First-principles data

ordered BaSe<sub>0.25</sub>Te<sub>0.75</sub> (#65) was studied in LAK, where its hole effective mass (harmonic mean over directions) equals 0.539 m₀.

ordered Ga<sub>0.75</sub>Al<sub>0.25</sub>As (#42) was studied in r²SCAN, where its hole effective mass (harmonic mean over directions) equals 0.161 m₀.

CaSe2O5 (C2/c) was studied in r2SCAN+D3(BJ) (remark: doubtful), where its hole effective mass (harmonic mean over directions) equals 2.651 m₀.

Within GGA-PBEsol, Pt<sub>4</sub>SrP<sub>6</sub> (#15) (remark: doubtful) is found to have a hole effective mass (harmonic mean over directions) of 0.738 m₀.

InGaAl4Se6 (Cm) was studied in MS0, where its hole effective mass (harmonic mean over directions) equals 1.543 m₀.

Within r²SCAN, GaAuS<sub>2</sub> (#166) is found to have a hole effective mass (harmonic mean over directions) of 0.551 m₀.

Within HSEsol, YScN2 (Pmmm) is found to have a hole effective mass (harmonic mean over directions) of 0.353 m₀.

SrAlNbO5 (C2/c) was studied in r²SCAN, where its hole effective mass (harmonic mean over directions) equals 2.256 m₀.

Au3VSe4 (P-43m) was studied in HSE, where its hole effective mass (harmonic mean over directions) equals 0.405 m₀.

Within vdW-DF, LaY2Ga3N6 (C2) (remark: doubtful) is found to have a hole effective mass (harmonic mean over directions) of 1.681 m₀.

Within rev-vdW-DF2, Al5GaS6 (Cm) is found to have a hole effective mass (harmonic mean over directions) of 1.037 m₀ and an energy of mixing ΔE<sub>mix</sub> (reference states: GaS and AlS, both in space group C2/m) of -2.873 meV per atom.

ordered MgAs<sub>0.75</sub>P<sub>1.25</sub> (#1) was studied in vdW-DF-cx, where its hole effective mass (harmonic mean over directions) equals 0.834 m₀.

SiS<sub>2</sub> (#137) was studied in LDA, where its hole effective mass (harmonic mean over directions) equals 0.892 m₀.

Cd<sub>3</sub>LiRbO<sub>4</sub> (#8) was studied in r²SCAN, where its hole effective mass (harmonic mean over directions) equals 1.084 m₀.

Within LDA, a sheet of Sn<sub>2</sub>CaBr<sub>6</sub> (#12) (layer count 3) (remark: doubtful) is found to have a hole effective mass (harmonic mean over directions) of 1.478 m₀.

Y<sub>2</sub>SrBaO<sub>5</sub> (#8) was studied in r²SCAN (remark: doubtful), where its hole effective mass (harmonic mean over directions) equals 1.450 m₀.